A15 V3Sb (Pm-3n) was studied in LDA (remark: doubtful: it includes the strain energy of another functional's geometry), where its E_f equals -0.2 eV per atom.

Ta3Ag2 (I4/mmm) was studied in GGA-PBEsol, where its bulk elastic modulus equals 181 GPa.

SrCa3Ru2Ga2 (Cm) (+2.25% shear strain between [010] and [100]) was studied in r²SCAN, where its calculated E_gap equals 0.0 eV.

Mg4PdZn2 (R-3m) was studied in LDA, where its electronic DOS in a window of about ±0.2 eV centered on the Fermi energy equals 0.310 states/eV per atom.